BEEF-vdW on rev-vdW-DF2 geometries run on bare anatase TiO2(101) slab, ordered monolayer of the thiol C11H25NS (R-SH → RS* + H*, R = 11-aminoundecyl, H* on a surface anion), 3.45 molecules per nm², 2 per cell (remark: this kind of calculation missed its lab check; such changes were mostly too negative; protons moved, so the layer isn't quite the equation's product) finished: coating-induced vacuum level shift without band bending = -0.52 eV
optB88-vdW on rev-vdW-DF2 geometries run on (111) face of bare rhodium, ordered monolayer of the carboxylic acid C12H22O2 (R-COOH → RCOO* + ½ H2, R = undec-10-enyl), 4.6 molecules per nm², 2 per cell (remark: this kind of calculation missed its lab check; such changes were mostly too negative; noisy by about 0.05 eV) finished: WF shift vs. uncoated substrate = -1.27 eV
optB88-vdW on rev-vdW-DF2 geometries run on bare SnO2(110) in the rutile structure, ordered monolayer of the amine C10H6F17N (R-NH2 → RNH2*, R = 1H,1H,2H,2H-perfluorodecyl), 2.33 molecules per nm², 1 per cell (remark: this kind of calculation missed its lab check; sensitive to the slab's thickness; such changes were mostly too negative) finished: coating-induced vacuum level shift without band bending = -1.42 eV
rev-vdW-DF2 run on (100) face of bare copper, ordered monolayer of the carboxylic acid C12H25NO2 (R-COOH → RCOO* + ½ H2, R = 11-aminoundecyl), 5.26 molecules per nm², 2 per cell (remark: this kind of calculation missed its lab check; such changes were mostly too negative) finished: WF shift vs. uncoated substrate = -1.78 eV
rev-vdW-DF2 run on bare GeO2(110) in the rutile structure, ordered monolayer of the alcohol C12H26O (R-OH → RO* + H*, R = dodecyl, H* on a surface anion), 4.2 molecules per nm², 3 per cell (remark: this kind of calculation missed its lab check; sensitive to the slab's thickness; such changes were mostly too negative; protons moved, so the layer isn't quite the equation's product) finished: coating-induced vacuum level shift without band bending = -2.23 eV
optB88-vdW on rev-vdW-DF2 geometries run on OH-terminated 4H-SiC(0001), one OH per outermost Si atom, ordered monolayer of the aminosilane C15H36N2Si (O-H* + R-SiMe2(NMe2) → O-SiMe2R* + HNMe2, R = 11-aminoundecyl), 3.05 molecules per nm², 1 per cell (remark: this kind of calculation missed its lab check; on the hexagonally stacked one of this polytype's two terraces; such changes were mostly too negative; the uncoated slab has two close forms, which differ in work function) finished: coating-induced vacuum level shift without band bending = -0.58 eV
r2SCAN+rVV10 on rev-vdW-DF2 geometries run on α-quartz SiO2(10-10) with 7.6 vicinal silanols per nm², ordered monolayer of the silanetriol C10H7F17O3Si (O-H* + R-Si(OH)3 → O-Si(OH)2R* + H2O, R = 1H,1H,2H,2H-perfluorodecyl), 2.55 molecules per nm², 2 per cell (remark: this kind of calculation missed its lab check; such changes were mostly too negative; the silanes aren't cross-linked) finished: coating-induced vacuum level shift without band bending = 0.22 eV
rev-vdW-DF2 run on bare (10-10) surface of GaN, ordered monolayer of the carboxylic acid C3H6O2 (R-COOH → RCOO* + H*, R = ethyl, H* on a surface anion), 2.43 molecules per nm², 2 per cell (remark: this kind of calculation missed its lab check; such changes were mostly too negative) finished: coating-induced vacuum level shift without band bending = -1.38 eV
r2SCAN+rVV10 on rev-vdW-DF2 geometries run on pristine (010) surface of β-Ga2O3, ordered monolayer of the sulfonic acid C12H26O3S (R-SO3H → RSO3* + H*, R = dodecyl, H* on a surface anion), 4.37 molecules per nm², 3 per cell (remark: this kind of calculation missed its lab check; such changes were mostly too negative) finished: coating-induced vacuum level shift without band bending = -1.21 eV
r2SCAN+rVV10 on rev-vdW-DF2 geometries run on (0001) face of bare titanium, ordered monolayer of the thiol C18H38S (R-SH → RS* + ½ H2, R = octadecyl), 4.49 molecules per nm², 1 per cell (remark: this kind of calculation missed its lab check; r2SCAN+rVV10's magnetism here may be an artefact; such changes were mostly too negative; without spin, though the layer may be magnetic) finished: WF shift vs. uncoated substrate = -2.18 eV